Within PET-OMat-S+D3(BJ) (machine-learned potential), rhombohedral SrI2 [R-3m] is found to have a G_H of 6.00 GPa, an E_VRH of 15.34 GPa, an elastic stiffness c11 of 23.92 GPa, an elastic stiffness c12 of 8.21 GPa, an elastic stiffness c13 of 7.97 GPa and an elastic stiffness c33 of 12.73 GPa.

Within GAM, trigonal In4Al2PAs5 [P3m1] is found to have a minimum optical phonon frequency ω_min at the Γ point (imaginary modes negative) of 30.70 cm^-1.

Within hybrid DFT (HSE06), tetragonal Sr2Pd4As3Pb [P-4m2] is found to have a DOS within ~0.2 eV of E_F of 0.435 states/eV per atom.

wurtzite MnS (at 4.5 gigapascals) was studied in HSE12s (remark: not the ground state), where its max. atomic spin moment m_s equals 4.541 Bohr magnetons. When MnS (wurtzite, P63mc) at ambient pressure is measured, the ordered moment is 5 μB (for Mn).